Relaxed structures from a DFT study of C on Si's site near the interface of SiO2 on Si3N4

They can include metastable forms and reference structures, such as a clean host or a free molecule. Learned potentials proposed many of the starting structures, and made any amorphous part.

A periodic cell (CH22N162O150Si193), relaxed in HSE06:
528
Lattice="11.3 11.3 0 -11.3 11.3 0 0.0291 0.0511 25.4063" pbc="T T T"
Si 1.012 8.059 0.032
O -5.027 10.127 0.133
Si -4.45 8.614 0.24
O 6.309 10.165 0.155
Si 6.884 8.65 0.253
Si -8.092 9.7 0.32
Si 3.209 9.784 0.317
O -0.852 10.618 0.347
O -2.333 5.966 0.382
N -0.609 7.919 0.449
O 10.511 10.572 0.366
O -2.316 17.179 0.374
N 1.792 17.755 0.36
N -0.59 19.149 0.417
O 1.779 6.71 0.464
O 4.849 5.851 0.642
Si -1.632 2.191 0.705
Si -1.691 13.559 0.699
N -7.11 8.346 0.824
N 4.17 8.405 0.823
O 4.996 17.21 0.793
O -0.139 2.797 0.919
N 1.661 9.377 0.907
O -0.241 14.254 0.95
N 1.668 20.542 0.888
Si -5.273 16.09 1.001
Si 1.181 1.821 1.132
Si 3.285 3.776 1.14
N -7.541 11.118 1.098
N 3.791 11.184 1.103
Si 1.131 13.333 1.07
Si 6.126 16.094 1.092
N -2.936 3.082 1.307
Si -5.81 10.896 1.28
Si 5.517 10.935 1.296
N -3.037 14.408 1.254
Si 3.471 15.125 1.346
Si -1.306 6.656 1.417
Si -1.305 17.904 1.4
N -6.351 14.788 1.526
N -5.073 12.345 1.564
N 6.278 12.358 1.634
O 2.537 13.841 1.693
N 5.085 14.817 1.742
N -4.674 7.956 1.829
N 6.595 7.963 1.816
O -8.783 13.774 1.78
Si 10.589 11.071 1.942
Si -0.717 11.152 1.907
N 9.253 12.131 1.859
N -2.077 12.2 1.857
N -0.098 5.536 1.968
Si 1.505 6.193 1.952
Si -3.582 12.922 2.049
N -0.107 16.809 2.001
Si 1.517 17.424 1.98
Si 7.789 12.903 2.093
N 2.66 4.962 2.204
N 0.649 12.198 2.227
N 0.651 0.787 2.329
N -4.18 5.278 2.429
Si -6.266 8.406 2.38
Si 5.019 8.449 2.379
N 2.705 16.256 2.355
N -4.297 16.583 2.371
Si 1.295 9.245 2.599
Si -5.875 13.481 2.615
Si 1.297 20.474 2.588
Si 5.529 13.471 2.739
Si -3.242 3.899 2.797
N -6.095 10.048 2.802
N 5.21 10.081 2.811
Si -3.332 15.217 2.753
N -2.154 7.122 2.911
N -0.334 9.801 2.875
Si -7.553 11 2.889
Si 3.763 11.048 2.897
Si -3.95 18.203 2.929
N -2.191 18.376 2.878
H -1.035 20.261 2.934
N -0.344 21 2.883
Si -3.906 6.92 2.956
H -1.034 9.078 2.987
N 1.461 7.583 3.084
N 1.473 18.827 3.086
N -4.331 13.898 3.342
Si -0.31 4.633 3.437
N 7.09 13.864 3.415
Si -0.357 15.914 3.443
H 3.571 6.959 3.474
N -8.922 10.162 3.526
N 2.391 10.212 3.528
H 3.594 18.212 3.478
N -7.013 12.557 3.596
N 4.313 12.584 3.649
N 0.871 3.43 3.725
N -1.798 3.868 3.738
Si 2.393 4.231 3.742
N -6.9 7.478 3.69
N 4.387 7.512 3.681
N 0.844 14.73 3.749
N -1.865 15.156 3.695
Si 0.691 13 3.837
Si 0.688 1.702 3.873
Si 2.353 15.537 3.863
H -1.596 1.901 4.141
H -1.598 13.146 4.077
N -0.858 1.319 4.498
Si -1.645 6.718 4.539
N -0.85 12.589 4.457
Si -1.68 18.009 4.519
N 2.423 5.662 4.641
N -0.136 6 4.63
N -4.484 7.374 4.578
N 6.798 7.37 4.558
N -0.172 17.296 4.633
Si 1.347 6.915 4.705
N 2.387 16.961 4.746
Si 1.317 18.211 4.732
N 3.44 3.524 4.91
N -9.345 12.443 4.919
N 1.949 12.454 4.91
N 3.41 14.827 5.004
N -2.864 5.559 5.112
Si 5.221 7.207 5.148
Si -9.42 10.717 5.103
Si 1.89 10.73 5.112
Si -7.776 13.162 5.071
Si 3.517 13.168 5.115
N -2.9 16.848 5.095
Si -6.066 7.198 5.159
H -3.953 13.77 5.183
H 7.409 13.783 5.205
Si -2.311 15.308 5.422
Si -2.265 4.028 5.456
N 0.322 10.414 5.675
N 0.31 21.721 5.675
N -2.04 7.777 5.848
Si -1.026 11.604 5.78
Si 10.263 11.611 5.799
N -2.067 19.074 5.83
Si 3.29 4.975 5.892
Si -3.521 6.849 5.918
N -3.281 13.999 5.923
Si -3.545 18.144 5.906
N 4.843 5.664 6
N 8.058 14.024 5.961
Si 3.296 16.289 5.966
N 4.858 16.959 6.017
N 1.871 7.674 6.193
N -8.241 10.138 6.239
N 1.842 18.994 6.216
N 3.061 10.14 6.251
N -2.386 10.676 6.268
N 8.905 10.675 6.278
H -0.486 16.279 6.323
H -0.433 4.987 6.365
H -5.762 10.668 6.405
H 5.545 10.665 6.424
N -6.246 8.269 6.549
N 5.055 8.273 6.546
N -1.155 15.577 6.616
N -1.123 4.305 6.653
N -7.127 12.838 6.656
N 4.171 12.83 6.688
Si -7.955 8.52 6.794
Si 3.349 8.516 6.793
Si -2.013 9.082 6.893
Si -2.023 20.374 6.887
Si -7.031 11.134 6.956
Si 4.275 11.128 6.975
N -0.589 0.836 7.342
N 2.269 5.146 7.318
N -0.579 12.147 7.316
N -4.306 6.551 7.389
Si 0.346 10.638 7.381
N 2.279 16.47 7.379
Si -5.535 16.568 7.414
Si 5.787 16.566 7.427
N -4.322 17.849 7.382
Si 0.341 21.929 7.383
Si -3.848 13.784 7.527
Si 7.467 13.788 7.55
N -5.25 14.843 7.632
N 6.058 14.839 7.649
Si 1.835 6.771 7.72
N -3.616 9.158 7.73
N 7.681 9.152 7.736
Si -3.332 10.892 7.737
Si 1.825 18.091 7.745
Si -4.982 8.13 7.841
Si 6.313 8.13 7.846
Si 7.969 10.886 7.753
N -0.546 9.28 7.945
N -4.517 12.165 7.9
N 6.791 12.167 7.918
N -0.554 20.569 7.944
N -9.675 11.5 8.132
N 1.624 11.51 8.139
Si -6.63 13.841 8.066
Si 4.672 13.845 8.088
Si -1.048 3.788 8.241
N 0.577 14.46 8.25
Si -1.059 15.09 8.215
N 0.584 3.147 8.267
N 3.162 7.674 8.316
N 3.163 18.989 8.324
Si 0.531 1.485 8.414
Si 0.526 12.797 8.403
N -2.372 2.708 8.502
N -2.386 14.01 8.477
Si 1.959 4.058 8.601
Si 1.949 15.36 8.628
N -7.092 10.845 8.683
N 4.21 10.844 8.701
N 4.889 5.538 8.84
N 4.901 16.838 8.844
N 0.585 6.941 8.916
N -8.039 14.378 8.861
N 3.258 14.384 8.879
N 0.582 18.247 8.944
N 8.871 11.148 9.188
N -2.431 11.163 9.172
Si -5.644 11.667 9.222
Si 5.658 11.672 9.236
Si 0.245 8.593 9.284
Si 0.232 19.899 9.296
Si 4.294 7.012 9.438
Si -8.712 10.964 9.421
Si 2.587 10.97 9.427
Si 4.298 18.312 9.434
N -5.681 8.14 9.454
N 5.611 8.146 9.462
N -1.077 4.855 9.584
Si 9.413 12.743 9.569
Si -1.899 12.76 9.56
N -1.084 16.152 9.565
H -6.029 16.277 9.592
H 5.274 16.282 9.603
N -6.21 13.156 9.69
N 5.088 13.159 9.707
N 1.693 9.542 9.852
N 1.685 20.844 9.854
N -0.21 1.256 9.971
N -0.218 12.571 9.958
N 1.723 4.84 10.132
H -1.952 16.168 10.078
H -1.906 4.797 10.154
Si 0.253 5.737 10.186
N 1.697 16.12 10.163
Si 0.238 17.032 10.197
N -4.835 10.648 10.283
N 6.463 10.65 10.297
Si -7.741 13.591 10.396
Si 3.558 13.596 10.413
Si -3.251 11.184 10.663
Si 8.049 11.181 10.679
N -8.893 12.288 10.654
N 2.401 12.294 10.662
Si -5.414 9.131 10.83
Si 5.869 9.139 10.844
N -0.391 8.671 10.874
N -0.396 19.98 10.89
N 3.869 6.492 11.033
H -2.498 7.029 11.031
N -2.862 12.881 10.96
N 8.451 12.875 10.967
N 3.864 17.783 11.024
H -2.5 18.338 11.034
Si 2.93 5.02 11.333
Si 2.922 16.318 11.342
Si 0.655 0.85 11.37
Si 0.646 12.159 11.358
Si 1.173 9.207 11.45
Si 1.178 20.504 11.454
N -7.641 14.767 11.693
N 3.667 14.777 11.706
N -0.125 6.246 11.825
Si -1.322 7.529 11.754
N -0.132 17.55 11.835
Si -1.327 18.836 11.767
O -4.223 8.746 11.902
O 7.056 8.751 11.92
N -6.802 9.15 11.903
N 4.48 9.17 11.921
N -2.577 10.765 12.212
N 8.705 10.766 12.236
Si -7.523 7.625 12.309
Si 3.765 7.639 12.315
N -10.334 10.666 12.269
N 0.947 10.674 12.258
N 2.038 8.011 12.387
N 2.049 19.311 12.386
Si -2.213 12.479 12.47
Si 9.084 12.478 12.483
N -0.501 1.577 12.597
N -0.509 12.898 12.58
O 2.229 5.406 12.761
O 2.233 16.718 12.771
Si 1.157 6.611 12.923
O -5.737 16.039 12.946
O 5.619 16.029 12.94
Si 1.158 17.919 12.926
Si -3.83 9.934 12.986
Si 7.441 9.944 13.003
N -5.182 11.055 13.015
N 6.093 11.066 13.031
Si -6.8 14.817 13.247
Si 4.524 14.839 13.25
N -1.678 8.163 13.304
Si -6.648 10.223 13.294
Si 4.625 10.24 13.325
N -1.694 19.459 13.318
H -1.103 8.974 13.503
O -7.988 11.11 13.471
O 3.27 11.109 13.512
H -1.125 20.274 13.521
O -3.257 12.95 13.647
O 8.018 12.978 13.629
O -5.895 13.536 13.582
O 5.381 13.532 13.596
N -6.626 7.044 13.746
N 4.653 7.068 13.757
Si -9.54 10.734 13.77
Si 1.706 10.745 13.778
Si -5.272 5.955 13.915
O -3.827 6.75 13.89
Si -4.783 12.446 13.935
Si 6.507 12.456 13.943
Si -5.306 17.266 13.911
O -3.857 18.055 13.885
Si 0.121 13.188 14.119
Si 0.096 1.815 14.16
O 1.174 14.401 14.192
O 1.024 3.115 14.357
O 0.85 6.882 14.505
Si -2.867 7.939 14.514
O 0.857 18.197 14.508
Si -2.897 19.24 14.515
O 3.532 3.683 14.581
N -3.704 9.442 14.637
O -10.252 11.888 14.596
O 0.947 11.881 14.6
O 3.591 15.06 14.602
O 1.504 9.427 14.655
N 7.576 9.448 14.651
O 1.57 20.729 14.671
N -6.422 9.541 14.882
N 4.871 9.566 14.922
O -1.133 1.802 15.186
Si -6.753 7.915 15.234
Si 4.527 7.937 15.249
O -1.046 13.44 15.184
O -5.075 5.162 15.328
O -5.113 16.471 15.318
Si 1.535 8.03 15.446
O -4.889 11.831 15.448
Si 2.24 14.614 15.407
Si 2.21 3.292 15.467
O 6.423 11.849 15.461
Si 1.566 19.326 15.453
Si -4.99 10.193 15.615
Si 6.314 10.214 15.653
O 3.055 7.651 15.824
O 3.082 18.922 15.827
O -2.149 7.759 15.948
O -2.2 19.056 15.958
O 2.435 13.203 16.231
O -5.628 7.407 16.314
O 5.637 7.412 16.338
O -8.872 13.193 16.308
O 1.525 15.684 16.447
O 1.595 4.407 16.517
Si -4.927 5.982 16.711
Si -4.975 17.275 16.709
Si -1.07 1.905 16.786
Si -1.046 13.286 16.783
O -0.795 17.116 16.84
O -0.702 5.881 16.925
O 0.836 8.274 16.872
O 0.859 19.555 16.879
O -0.795 3.413 17.204
O -5.12 9.97 17.227
O -2.524 12.823 17.163
Si -2.012 18.095 17.238
O -3.432 6.114 17.327
Si -1.962 6.826 17.253
O 6.233 10.03 17.28
O 0.116 12.289 17.269
O 8.798 12.767 17.323
O -3.484 17.396 17.334
O 0.125 1.014 17.38
Si 0.216 4.638 17.387
Si -9.573 12.213 17.444
Si 1.722 12.221 17.358
Si 0.205 15.974 17.39
O -9.314 10.587 17.522
O 2.001 10.603 17.453
O -0.735 14.68 17.495
O -5.842 16.419 17.725
O 5.509 16.461 17.76
Si 1.265 9.282 18.08
Si 1.247 20.549 18.113
O -6.591 14.1 18.437
O 4.721 14.109 18.385
Si -3.31 13.09 18.537
Si -5.432 10.764 18.612
O -4.002 14.554 18.552
O 7.313 14.595 18.574
O -1.639 7.566 18.67
Si 5.909 10.813 18.676
O -4.441 12.001 18.704
O 2.31 12.88 18.717
Si 8.018 13.144 18.671
Si -5.467 15.225 18.731
Si 5.833 15.232 18.738
O -1.664 18.82 18.657
O -0.147 9.713 18.755
O -6.884 11.457 18.774
O 4.438 11.479 18.769
O -8.987 12.865 18.806
O -0.18 20.972 18.756
O 0.515 4.77 18.949
O 6.89 12.051 18.862
O 0.587 16.37 18.893
O 2.197 8.448 19.14
Si 3.868 12.953 19.134
Si -7.42 12.932 19.189
O 2.126 19.691 19.201
Si -1.281 8.882 19.563
Si -1.3 20.126 19.565
O -2.251 12.819 19.715
O -2.694 9.619 19.802
O 8.615 9.605 19.828
O -5.226 9.821 19.919
O 9.05 13.022 19.899
O 6.111 9.912 20.017
O -5.471 15.985 20.148
O 5.767 15.913 20.193
O 3.852 17.829 20.186
O 3.876 6.586 20.277
Si 2.527 7.498 20.43
Si 0.825 4.901 20.52
Si 0.742 16.253 20.493
Si 2.53 18.74 20.47
O 1.31 6.45 20.687
O -7.295 13.365 20.738
O 3.938 13.409 20.68
O 1.841 15.092 20.724
O 1.989 3.818 20.807
Si -3.908 9.842 20.867
Si 7.457 9.916 20.933
O 1.331 17.718 20.908
Si 4.924 5.631 21.091
O -0.66 8.78 21.071
Si 4.849 16.898 21.082
O -0.661 19.956 21.062
Si -2.345 12.306 21.244
Si 9.169 12.316 21.348
O -0.643 15.841 21.285
O -0.469 4.506 21.446
O -3.64 11.331 21.506
O 10.387 11.269 21.472
Si 3.134 14.532 21.513
O -1.066 11.394 21.606
O 7.835 11.375 21.602
Si -8.041 14.518 21.593
O 2.776 8.476 21.711
O 2.926 19.687 21.734
O 4.167 4.504 21.989
O -5.514 6.534 21.977
O 5.875 6.577 21.965
O -4.018 8.697 22.011
O -2.355 13.72 22.036
O 3.996 15.831 21.961
O 7.322 8.777 22.08
Si -0.462 10.003 22.149
Si -0.392 21.186 22.115
O -1.781 2.264 22.318
O -10.119 10.193 22.348
O 1.108 10.337 22.393
Si -1.266 14.855 22.456
Si -0.932 3.596 22.729
O 2.651 13.751 22.817
Si -4.487 7.387 22.875
Si 6.854 7.447 22.9
O -8.464 13.712 22.908
Si -9.069 9.141 22.971
Si 2.164 9.264 22.978
O -0.028 13.985 23
O 1.78 5.572 23.205
O -3.222 6.449 23.277
O -3.172 17.825 23.301
O 0.421 3.221 23.524
O -1.193 9.516 23.501
O -1.128 20.792 23.499
C 2.72 6.139 23.572
Si 1.396 14.233 23.681
O -1.985 15.635 23.682
O -1.916 4.339 23.782
O 1.451 15.909 23.754
O 1.286 19.409 23.799
N 3.682 6.785 23.857
O 1.232 8.262 23.855
O 3.669 17.827 24.019
Si 1.853 2.776 24.103
O -8.059 9.776 24.075
O 3.213 9.879 24.068
N -5.195 7.767 24.391
N 6.139 7.805 24.419
Si -2.98 16.668 24.431
Si -2.962 5.361 24.463
Si 2.535 16.788 24.595
H -1.765 13.106 24.739
H 9.532 13.063 24.743
O 1.484 13.191 24.919
O 2.697 3.851 25.04
O -4.365 4.737 25.042
O -9.7 12.757 25.024
O -4.41 16.085 24.975
Si -6.599 7.151 25.138
Si 4.697 7.229 25.133
Si -1.378 9.305 25.086
Si -1.324 20.573 25.087
O 3.345 15.523 25.203
O -2.888 8.897 25.328
O 8.454 8.915 25.365
Si 1.071 19.267 25.39
